formula; symmetry; case; theory; remark; result; measured
uranium nickel carbide (U2NiC3); P4/nmm, no. 129; -; r²SCAN; -; net magnetization 0.61 μ_B/atom; -
Li2W2O7; Imm2; -; PBE; -; formation enthalpy -2.19 eV per atom; -
NdSeS; Immm; -; r²SCAN+rVV10; -; formation enthalpy -1.98 eV per atom; -
U7Si2P; I4mm, no. 107; -; r²SCAN; the magnetic order is undecided; net magnetization 0.00 μ_B/atom; -
Ba12Cr10O31B2; P-6m2, no. 187; -; r²SCAN+U; -; average volume per atom 14.6 Å³ per atom; -
intermetallic SmGa2; P6/mmm, no. 191; -; r²SCAN; 4f moments left out; net magnetization 0.00 μ_B/atom; -
AlCoBO4; Imma, no. 74; -; r²SCAN+U; -; formation enthalpy -2.29 eV per atom; -
zinc beryllium gallium telluride (ZnBeGa2Te5); P1, no. 1; nonmagnetic calculation; r²SCAN; -; average volume per atom 29.0 Å³ per atom; -
LiBO2; R3, no. 146; -; r²SCAN; -; "mass per unit volume 1.86 g/cm³; signed distance to the hull of all other phases (positive above) 77 meV atom⁻¹; atomization energy per atom 5.85 eV per atom"; LiBO2 (P21/c): density 2.223 g/cm³ (298 K)
potassium osmium oxide (KOsO3); R-3, no. 148; -; r²SCAN; -; "mass per unit volume 6.21 g/cm³; signed distance to the hull of all other phases (positive above) 74 meV atom⁻¹; atomization energy per atom 4.90 eV per atom"; -
potassium radium vanadium fluoride (K2Ra2V3F12); R-3m, no. 166; -; r²SCAN+rVV10; -; formation enthalpy -3.44 eV per atom; -
gadolinium scandium boride (GdScB4); P6/mmm, no. 191; -; r²SCAN; -; net magnetization 1.23 μ_B/atom; -